Calculated properties

Crystal  System  Functional  Remark  Log10 of the uptake rate on Cu(111) over that on Al2O3 (150 °C)  Log10 of the uptake rate on Cu(111) over that on Al2O3 (250 °C)  Log10 of the uptake rate on Cu(111) over that on Al2O3 (350 °C)
pristine Cu(111) compared to a-Al$_{2}$O$_{3}$ with a surface OH density of 7.2 per nm²  initial uptake of bis(cyclopentadienyl)cobalt with no inhibitor, precursor pressure of 10 Pa  transition-state theory on rev-vdW-DF2//r2SCAN+rVV10 (no better than guessing on published processes)  this method missed its lab check on sticking probabilities; first steps on ideal surfaces, not a film's selectivity; one patch of a glass that a learned potential made; the slab has a lower form; this approach missed its lab check on selectivity; uptake on Cu(111) may be too high  12.6  9.2  6.9